Q: What does PBE give for a neutral O interstitial in Cu [Fm-3m] (27-atom cell, from the pure elements) (remark: doubtful)?
A: The defect formation enthalpy ΔH_f is 0.34 eV.

Task: estimate the PBEsol result for a neutral Te interstitial in MnTe [P-3m1] (36-atom cell, Mn-rich).
Answer: defect formation enthalpy ΔH_f 3.09 eV

Q: What does MACE-MPA-0 (machine-learned potential) give for a neutral Sb vacancy in CoSbS [P213] (24-atom cell, from the pure elements)?
A: The defect formation enthalpy ΔH_f is 2.36 eV.

Q: What does r2SCAN give for a neutral titanium vacancy (site 2 of 2) in monoclinic Ba2SrTi3O9 [Pm, No. 6] (30-atom supercell, elemental reference states)?
A: The defect formation enthalpy ΔH_f is 15.58 eV.

Measurements on Hf (α (hcp), P63/mmc) find a vacancy formation energy of 2.45 eV.
Task: estimate the r2SCAN result for a neutral monovacancy in hcp hafnium (36-atom supercell, elemental reference states) (remark: doubtful: it includes the strain energy of another functional's geometry).
Answer: defect formation enthalpy ΔH_f 2.63 eV

Task: estimate the PBE result for a neutral copper vacancy in trigonal AlCu2InO4 [P-3m1, No. 164] (32-atom supercell, elemental reference states).
Answer: defect formation enthalpy ΔH_f 1.00 eV

Task: estimate the PBE result for a neutral As-on-Nb antisite (next to 2 As and 4 P) in TaNbAsP [Cm] (36-atom cell, from the pure elements) (remark: doubtful: it includes the strain energy of another functional's geometry).
Answer: defect formation enthalpy ΔH_f 4.28 eV

Q: What does r2SCAN give for a neutral Cl vacancy in AgCd2CCl [Pm] (30-atom cell, from the pure elements) (remark: doubtful: it includes the strain energy of another functional's geometry)?
A: The defect formation enthalpy ΔH_f is 2.58 eV.

Q: What does r2SCAN give for a neutral tellurium vacancy (site 2 of 3) in monoclinic SnGe3Te4 [Cm, No. 8] (24-atom supercell, elemental reference states) (remark: doubtful: it includes the strain energy of another functional's geometry)?
A: The defect formation enthalpy ΔH_f is 1.34 eV.

Task: estimate the PET-OMAD-S (machine-learned potential) result for neutral antisite platinum on the hafnium sublattice in monoclinic HfPtS2Se2 [Pm, No. 6] (24-atom supercell, elemental reference states) (remark: doubtful: it includes the strain energy of another functional's geometry).
Answer: defect formation enthalpy ΔH_f 3.03 eV

Q: What does LDA give for a neutral Mo vacancy (site 2 of 3) in WMo3S8 [Pmm2] (24-atom cell, from the pure elements) (remark: doubtful: it includes the strain energy of another functional's geometry)?
A: The defect formation enthalpy ΔH_f is 7.10 eV.

Q: What does PBEsol give for the neutral gallium self-interstitial in orthorhombic Ga3AlAs4 [Amm2, No. 38] (32-atom supercell, elemental reference states) (remark: doubtful)?
A: The defect formation enthalpy ΔH_f is 2.98 eV.